1. CaV₂Ga₄ (101) (I4/mmm), thickness t = 12.1 Å: r2SCAN+SOC (remark: doubtful: it includes the strain energy of another functional's geometry) surface formation energy 1.51 J/m2
2. CsRb₄Br₅ (110) (I4/mmm), thickness t = 3.5 Å: mBEEF (remark: doubtful: it includes the strain energy of another functional's geometry) surface formation energy 0.14 J/m2
3. GaAlAsSb (010) (Pmc2₁), thickness t = 14.4 Å: DFT-PBEsol surface formation energy 0.50 J/m2
4. Ba₂LaAg₆ (10-10) (P6/mmm), thickness t = 21.6 Å: HSE12s (remark: doubtful: it includes the strain energy of another functional's geometry) surface formation energy 0.59 J/m2
5. Fe2CoNi3 (Cmmm), (100) surface, 3.5 Å film: DFT-PBEsol surface formation energy 2.73 J/m2
6. NiBiTe (110) (Pmn2₁), thickness t = 12.7 Å: DFT-PBEsol surface formation energy 0.53 J/m2
7. AgAuS₂ (010) (C2/m), thickness t = 5.4 Å: SevenNet-0 (machine-learned potential) surface formation energy 0.73 J/m2
8. CsTlTeSe₂ (010) (C2/m), thickness t = 5.4 Å: DFT-PBEsol surface formation energy 0.16 J/m2
9. Nb₃Ga₂C (001) (P4₁32), thickness t = 8.8 Å: r2SCAN+D3(BJ) surface formation energy 3.00 J/m2
10. AuAg₄In (11-20) (P3m1), thickness t = 4.4 Å: PET-OMat-S (machine-learned potential) surface formation energy 0.68 J/m2
11. CaMgLa2 (P4mm), (110) surface, 7.8 Å film: DFT-PBEsol surface formation energy 0.73 J/m2
12. AgCu4 (I4/mmm), (110) surface, 3.8 Å film: DFT-HSE06 (remark: doubtful: it includes the strain energy of another functional's geometry) surface formation energy 1.21 J/m2
13. SrCa₅S₆ (010) (C2/m), thickness t = 6.0 Å: r2SCAN+D3(BJ)-ATM surface formation energy 1.25 J/m2
14. W₄C₃ (11-20) (R-3m), thickness t = 7.5 Å: DFT-PBEsol surface formation energy 2.78 J/m2
15. La3CoGa3Ge2 (P-62m), (10-10) surface, 6.2 Å film: DFT-PBEsol surface formation energy 1.01 J/m2
16. Mg2Rh6C (Fm-3m), (111) surface, 13.6 Å film: PET-OMat-S (machine-learned potential) surface formation energy 1.67 J/m2